First-principles data

We ran HISS on a Si dangling bond (backed by three Si, a centre of the Pb family) with added SH near the interface of Si4O5N2 on (001)-oriented Si (depth in Si = 0.9 Å, relative to interface 1) (remark: one site in one model; the site was built around H, so may be tight; a lower structure may be missing; the passivant also bonds to other atoms; not checked against measurements) and found that its energy released on binding a free SH radical (positive if bound), charge +1 throughout is -0.43 eV.